Computed values

## cubic Al2 La1 in #227, Al self-interstitial (Al$_{i}$), most favourable hollow-site position identified, excluding dumbbell configurations
r²SCAN + dilute-defect thermodynamics results
remark: not checked against measurements
apparent defect formation energy at 300 °C, stoichiometric composition: 2.86 eV
effective formation energy at 300 °C with 0.2 at.% excess Al: 2.28 eV
effective formation energy at 300 °C with 0.2 at.% excess La: 3.56 eV

## CH$_{3}$CN* → CH$_{2}$CN* + H* on Ni(111)
harmonic transition-state theory on r²SCAN+rVV10//rev-vdW-DF2 results
remark: the same calculation in rev-vdW-DF2 missed its lab check on barriers
log10 k$_{f}$(200 °C) in s⁻¹: 4.0
log10 k$_{f}$(300 °C) in s⁻¹: 5.5
log10 k$_{f}$(400 °C) in s⁻¹: 6.7
log10 k$_{b}$ (s⁻¹ per site, unit coverages) at 300 °C: 7.2
common logarithm of the reaction probability per molecule striking the surface from the gas at 300 °C: 0.0

## amorphous InGaZnO4, Zn atom (bonded to 4 O; 2.89 Å from the defect) at an O vacancy holding one H (charge -1; as H on metal; the missing O was bonded to 1 Ga and 2 Zn; nearest metals Zn at 1.9 Å, Ga at 2.0 Å, Zn at 2.1 Å, Ga at 2.6 Å and Zn at 2.9 Å)
HSE06 on r²SCAN geometries results
remark: such values missed their lab check; a learned potential made the glass; metals trap two of the electrons, and in HSE06 such forms are almost never as stable as charge +1; includes a lasting rearrangement of the glass
nuclear quadrupole coupling constant C_Q of ⁶⁷Zn: -13.1 MHz

## bare Mo(110), ordered monolayer of the carboxylic acid C7H6O2 (R-COOH → RCOO* + ½ H2, R = phenyl), 4.77 molecules per nm², 2 per cell
rev-vdW-DF2 results
remark: this kind of calculation missed its lab check; such changes were mostly too negative; a carboxylate has bent over, and binds through its carbon too
change in work function after coating (Δφ): -1.39 eV

## Ga-Zn-O in the amorphous phase (Ga:Zn at. ratio 1:1), O atom (bonded to 2 Ga and 1 Zn; 3.84 Å from the defect) at an O vacancy holding two H (charge 0; as two H on metals; the missing O was bonded to 2 Ga and 1 Zn; nearest metals Ga at 1.8 Å, Zn at 1.9 Å, Ga at 2.2 Å, Zn at 3.2 Å and Ga at 3.2 Å)
r2SCAN results
remark: such values missed their lab check; a learned potential made the glass; the sign means little, as η is near 1
¹⁷O C_Q: -3.42 MHz
η (EFG): 0.90

## the sublimation Zn2(C7H12NS2)4(s) → Zn2(C7H12NS2)4(g) (C7H12NS2 has SMILES S=C([S-])N1CCCCCC1), molecular crystal, space group P21/c, 2 formula units per primitive cell
rev-vdW-DF2 results
remark: this method missed its lab check on differences between like compounds; this functional's sublimation energies depend on the pseudopotentials
magnitude of the static lattice energy (vibrations neglected): 296.7 kJ/mol
ΔH$_{sub}$(298 K) estimated as ΔE$_{static}$ − 2RT: 291.8 kJ/mol
E(unrelaxed isolated molecule) − E(crystal per molecule): 308.2 kJ/mol
energy of the gas-phase optimised molecule relative to the isolated molecule in its crystal conformation: -11.5 kJ/mol

## α-cristobalite SiO$_{2}$(101) surface with 4.9 single silanol groups per nm², band of the bend of CH bonded to two C and Hf (the highest in wavenumber of 5 such; 2 modes per cell) at the reacting site after the step O-H* + Hf(MeCp)2Me(OMe) → O-Hf(MeCp)2(OMe)* + CH4, in-plane cell area of 1.6 nm²
PBEsol results
remark: such values missed their lab check in r2SCAN+rVV10; the product may have lower forms
harmonic vibrational frequency (intensity-weighted average): 1211 1/cm

## oxygen vacancy in TiN(001)/monoclinic ZrO$_{2}$(010)/TiN(001) capacitor stack with 5.5 nm⁻² of additional oxygen, interface #2, 9.4 Å from the electrode's outermost atomic layer, in the monoclinic phase of ZrO$_{2}$, CN = 3 (Zr), 9.2×10¹³/cm²
LAK results
remark: one site in one model; a lone defect's would differ; not checked against measurements
defect formation energy for electrons exchanged with the electrode Fermi level, with respect to O$_{2}$ molecules: 5.95 eV
ΔE$_{scav}$ for this O taking an inner N site of the electrode, with the N displaced towards or into the interface, negative if favorable: 5.26 eV
ΔE$_{scav}$ for O from this site into a N vacancy already present in the electrode (< 0 favourable): 1.23 eV
reaction energy for moving this site's oxygen atom to the nearer interface (negative = exothermic): 4.00 eV

## CH$_{3}$N(C)CHCH$_{2}$* on Al/Co-terminated CoAl(110)
rev-vdW-DF2 results
remark: this method missed its lab check
E$_{form}$ (ref. CH$_{4}$(g), NH$_{3}$(g), H$_{2}$(g)): 3.87 eV

## reaction Ni(CO)$_{3}$(NH$_{3}$)(g) + e⁻ → Ni(CO)$_{3}$⁺(g) + NH$_{3}$(g) + 2e⁻
PBE0-D3(BJ)//ωB97X-D3(BJ) results
remark: not checked against measurements; the double hybrid and the other functionals disagree
E$_{th}$ (thermochemical, 0 K): 8.46 eV

## rutile TiO$_{2}$–HfO$_{2}$ with (110) superlattice ordering, 3 and 1 cation planes in turn, stress-free, space group Pm, the ideal rutile cell's axes a ≤ b, single domain at 0 K and fixed strain
PBEsol results
remark: the same calculation in r2SCAN+rVV10 missed its lab check; the rutile cell can't hold a distortion that may lower it; the cell is polar, so this may be a frozen ferroelectric's response; undoped rutile TiO2 comes out much too soft
Tr(ε$_{static}$)/3: 105
static ε$_{r}$ normal to the layers: 91.5
total (electronic + ionic) dielectric constant along a: 61.6
static dielectric tensor component ε$_{bb}$: 61.6
total (ionic + electronic) dielectric constant in the c direction: 192

## non-crystalline In–Ga–Zn oxide with [In]:[Ga]:[Zn] = 2:3:1, H on metal at an O vacancy holding two H (charge 0)
r2SCAN results
remark: such values missed their lab check, which had only other elements; a learned potential made the glass
²H nuclear quadrupole coupling constant C_Q (mean absolute value, 4 sites): 0.076 MHz
unsigned quadrupolar coupling C_Q of the ²H nucleus, lowest value among 4 sites: 0.062 MHz
upper end of the range of ²H C_Q magnitudes at 4 sites: 0.090 MHz
standard deviation (1σ) of the magnitude of the ²H quadrupolar coupling constant C_Q over 4 sites: 0.013 MHz

## Ruddlesden-Popper Sr4Ti3O10, (001) film at +2% biaxial strain, space group Aea2, the ideal Ruddlesden-Popper cell's axes a ≤ b
LDA results
remark: not checked against measurements
a: 3.926 Å
b-axis length: 3.926 Å
c lattice parameter: 27.352 Å
V$_{f}$.u.: 210.79 Å3
mean angle subtended at a shared anion by adjacent octahedral cations: 172.2 deg

## removal of one neutral fluorine atom from MoF$_{4}$Cl$_{2}$⁺ in vacuum to leave MoF$_{3}$Cl$_{2}$⁺
ωB97M-V//ωB97X-D3(BJ) results
remark: not checked against measurements
fragmentation energy at 0 K: 1.81 eV

## a-ZrO$_{2}$ between platinum (111) contacts, Zr atom (bonded to 6 O at 2.00 to 2.27 Å; 3.9 Å into the amorphous ZrO2 from the electrode's outer plane) in a stack
r2SCAN results
remark: one small model of the interface
Bader atomic charge Q$_{B}$(Zr) in the electronic ground state: 2.67 e
occupancy gain of the atom carrying the core hole (states within about ±1 eV of E$_{F}$): 0.14

## monoclinic HfO$_{2}$ in #14, Ru atom occupying a Hf lattice site (Ru$_{Hf}$), charge +2, spin 1, about C1 symmetry, nucleus: O with 1 Ru at 1.85 Å and 2 Hf at 2.25 to 2.26 Å, 1.85 Å from the atom with the most spin
HSE06 results
¹⁷O isotropic hyperfine coupling constant: -10.4 MHz
¹⁷O anisotropic HFCC A$_{aniso}$ (A∥ = A$_{iso}$ + 2A_aniso): -11.8 MHz
¹⁷O quadrupole coupling constant: -5.76 MHz
quadrupole asymmetry parameter: 0.20
Voronoi spin population of the atom: 0.192 electrons
s-orbital spin population in the atom's PAW sphere: 0.004 electrons